ωB97M-V/SMD//B3LYP-D4 with 12 explicit outer waters gives [MnCl(H$_2$O)$_5$]2+ = [MnCl(OH)(H$_2$O)$_4$]+ + H+ (aqueous) (remark: this method missed its lab check; the method's mean absolute error on like measurements is 1.6 log units) a pKa at 25 °C of 0.5 and a standard Gibbs energy of reaction at 25 °C of 2.9 kJ/mol.
r2SCAN ΔSCF on r2SCAN+rVV10 geometries gives a surface Si atom (bonded to 3 Co and 3 Si, and to O of the adsorbate; level with the adsorbate-free surface's top heavy atom) beside intact adsorbed Si(OEt)4 on clean Si-Co-Si trilayer-terminated CoSi$_2$(111) (surface coverage 0.91 nm⁻²) (remark: its lab check passed, but had no case like this) a core-level Si 2p3/2 binding energy (from the Fermi level, calibrated to one measured line) of 99.78 eV, a core-level Si 2p3/2 binding-energy shift (relative to the substrate's own line) of 0.39 eV, an initial-state part of the Si 2p3/2 shift (relative to the substrate's own line) of 0.36 eV and a final-state (screening) part of the Si 2p3/2 shift (relative to the substrate's own line) of 0.03 eV.
rev-vdW-DF2//r2SCAN+rVV10 gives the reaction Hf(NMe2)4 → Hf(NMe2)3* + NMe2* (dissociative adsorption) on bare Al(111) surface (cell cross-section 1.10 nm² parallel to the surface) (remark: not checked against measurements) an adsorption energy before reaction (negative if bound) of -1.76 eV, a reaction energy (from the separated reactants to the product) of -1.21 eV and a reaction energy (from the separated reactants to the product, at the best site found) of -1.40 eV.
harmonic transition-state theory on r2SCAN+rVV10//rev-vdW-DF2 predicts that the Langmuir–Hinshelwood step NH* + O* → OH* + N* on Al/Ni-terminated NiAl(110) (remark: the same calculation in rev-vdW-DF2 missed its lab check on barriers) has a log10 of the forward rate constant in s⁻¹ (200 °C, per site at unit coverages) of -5.0, a log10 of the forward rate constant in s⁻¹ (300 °C, per site at unit coverages) of -1.8, a log10 of the forward rate constant in s⁻¹ (400 °C, per site at unit coverages) of 0.4 and a log10 of the backward rate constant in s⁻¹ (300 °C, per site at unit coverages) of 4.1.
DFT-r2SCAN predicts that the Y-Rh compound YRh$_5$ (P6/mmm) (remark: not checked against measurements; the lattice has imaginary phonons at 295 K in one or more functionals) has a share of the Fermi surface area (open sheets) of 83 %, a share of the Fermi surface area (closed hole pockets) of 13 % and a share of the Fermi surface area (closed electron pockets) of 4 %.
CCSD(T)//ωB97X-D3(BJ) gives the gas-phase dissociative electron attachment e⁻ + V(O)Me2 → VMe2⁻ + O (remark: not checked against measurements; some of this molecule's thresholds have a large triples correction) a thermochemical threshold energy at 0 K of 6.24 eV.
HSE06 + transition-state theory with r2SCAN prefactors gives oxygen vacancy in amorphous gallium–zinc oxide (Ga:Zn atomic ratio 2:1) (model 5 (168 atoms/cell)) (remark: a learned potential made the glass; not checked against measurements; a lower path may be missing) an activation energy of the defect's diffusivity (charge +2, 100 to 400 °C) of 1.34 eV and a log10 of the diffusivity's Arrhenius prefactor in cm²/s (charge +2, 100 to 400 °C) of -3.0.
r2SCAN+rVV10 predicts that the band of the rock of CH3 bonded to Si (the highest in wavenumber of 3 such; 3 modes per cell) at the reacting site after the step O-H* + SiMe3(NMe2) → O-SiMe3* + HNMe2 on OH-covered monoclinic HfO$_2$($\bar{1}$11) (2.3 terminal OH nm⁻², 2.3 bridging OH nm⁻²) (cell covering 1.3 square nanometres) (remark: the product may have lower forms) has a share of the named motion in the band of 71 %.
LAK on r2SCAN geometries predicts that a Ga atom (bonded to 4 O at 1.82 to 1.88 Å) (the higher in coupling of 2 such) in amorphous Ga-Zn oxide (Ga:Zn = 1:2) (defect-free, quenched sample 2) (remark: such values missed their lab check; a learned potential made the glass) has a quadrupole coupling C_Q of ⁷¹Ga of 18.7 MHz.
r2SCAN ΔSCF on r2SCAN+rVV10 geometries predicts that an O atom (in CO; bonded to C; one of 2 alike) of reacted W(CO)6 (split into C4O4W (on Al and Ru) and 2 × CO (on Ru)) on bare, unpassivated (110) RuAl (surface coverage 1.00 nm⁻²) (remark: its lab check passed, but had no case like this; other products may be lower) has a core-level O 1s binding energy (from the Fermi level, calibrated to one measured line) of 531.64 eV.
r2SCAN-D4//ωB97X-D3(BJ) gives ClOF → ClF + O (gas phase) (remark: not checked against measurements) a bond dissociation energy at 0 K of 2.04 eV.
DFT-PBEsol gives the band of the Mo-O stretch of O bonded to Mo and Si (mixed with the Si-O stretch of O bonded to Mo and Si; motion of the slab's own bonds; one mode per cell) at the reacting site after the step O-H* + MoO2Cl2 → O-MoO2Cl* + HCl on Si(100)-(2×1), with one OH and one H on each dimer, and every OH on the same side of the row (1.2 nm² cell) (remark: not checked against measurements; the product may have lower forms) an infrared intensity (per cell, field normal to the surface) of 0.4 km/mol.
ωB97M-V//PBE0-D3(BJ) predicts that the gas-phase reaction Sn(NMe2)3(OiPr) → Sn(NMe2)3 + OiPr (remark: not checked against measurements) has a bond dissociation enthalpy at 298 K of 318.8 kJ/mol, a Gibbs energy of reaction at 298 K and 1 bar of 262 kJ/mol, a Gibbs energy of reaction at 500 K and 1 bar of 221 kJ/mol and a Gibbs energy of reaction at 700 K and 1 bar of 180 kJ/mol.
r2SCAN+rVV10 predicts that the band of the N-H stretch of weakly hydrogen-bonded NH bonded to two Si (one mode per cell) at the reacting site before the step N-MoF5* + NH3 → N-MoF4(NH2)* + HF (earlier: MoF6 binds at N-H and loses F as HF; one surface proton had also moved) on NH$_2$/NH-terminated β-Si$_3$N$_4$(0001) (6.0 NH$_2$ nm⁻², 6.0 NH nm⁻²) (cell covering 1.5 square nanometres) has a mean length of the stretching bonds of 1.023 Å, a Cartesian force constant between the bond's two atoms (along the bond) of 37.3 eV/Å² and a hydrogen-bond length from H to N of 2.21 Å.
r2SCAN+rVV10 gives Mo(CO)6 adsorbed on a full inhibitor layer of pyridine (bound by pyridine → C5H4N* + ½ H2; 4.6 per nm²), less one molecule per cell, on bare Mo(110) surface (cell footprint 1.54 nm²) (remark: it binds more strongly between the inhibitors) a shortest distance from the molecule's O to an inhibitor's H of 2.36 Å, a height of the precursor's Mo above the undisturbed layer's top heavy atom of 2.8 Å and a net Bader charge of the adsorbed molecule of -0.09 e.
RPBE//PBE0-D3(BJ) gives the gas-phase reaction C2H6 → C2H5 + H (remark: not checked against measurements) a reaction enthalpy at 298 K of 395.8 kJ/mol.